Task: estimate the r²SCAN result for Sc$_{4}$Pt$_{2}$AgGa (#166).
Answer: Ag-site V$_{zz}$ -1.04 ×10²¹ V/m², EFG asymmetry (Ag) 0.00, Ga-site V$_{zz}$ -0.31 ×10²¹ V/m², EFG asymmetry (Ga) 0.00, modulus of the gallium nuclear quadrupole coupling e²Qq/h 1.27 MHz and highest nuclear quadrupole resonance frequency of gallium 0.633 MHz

Q: What does r²SCAN give for Nb$_{2}$Pt$_{9}$Ag (#123)?
A: The Nb-site V$_{zz}$ is -0.05 ×10²¹ V/m², the EFG asymmetry (Nb) is 0.00, the modulus of the niobium nuclear quadrupole coupling e²Qq/h is 0.387 MHz, the highest nuclear quadrupole resonance frequency of niobium is 0.064 MHz, the Ag-site V$_{zz}$ is 3.78 ×10²¹ V/m² and the EFG asymmetry (Ag) is 0.00.